Calculated properties

In experiments on unstrained MnB (Pnma), the band gap is 0 eV (a metal, no gap). Within HISS, MnB (manganese monoboride) in Cmcm (+3% biaxial strain in the (001) plane, other dimensions held) is found to have a theoretical Eg of 0.00 eV.
Within PET-OMat-S (machine-learned potential), NbCr3C2N2 in C2/m is found to have a lowest zone-center optical phonon frequency (negative if imaginary) of 154.8 cm-1.
AgHgSI in Pmma (+2.4% biaxial strain in the (001) plane) was studied in WC, where its CBM effective mass equals 0.23 mₑ.
Co₂Sn₃ in P4̄c2 was studied in r²SCAN, where its density of states within about 0.4 eV of the Fermi energy equals 0.491 states/eV per atom.
Within vdW-DF-C09, NbCu₂Al in Fm3̄m is found to have a mean atomic volume of 13.8 Å^3/atom.
IrNi6Cu in P4/mmm was studied in HSE, where its mean atomic volume equals 11.5 Å^3/atom.
Ta₂NbSbO₁₀ in Cm was studied in SCAN (remark: doubtful), where its CBM effective mass equals 0.73 mₑ.
VRe₃Te₈ in R3̄m was studied in SCAN+rVV10 (remark: doubtful: it includes the strain energy of another functional's geometry), where its E_form equals 0.14 eV/atom.
Se in Pnnm was studied in r2SCAN+D3(BJ), where its CBM effective mass equals 0.43 mₑ.
Within TM, Heusler NbCo2Al in Fm-3m is found to have a mean atomic volume of 12.9 Å^3/atom.
Within OFR2, Sr2Ni4Mg3Zn3 in Cmmm is found to have a mean atomic volume of 17.8 Å^3/atom.
Within MACE-MPA-0 (machine-learned potential), MnIr₂Al₄ in R3̄m (remark: without LO-TO splitting) is found to have a highest-frequency Γ mode without LO–TO splitting of 349 cm-1.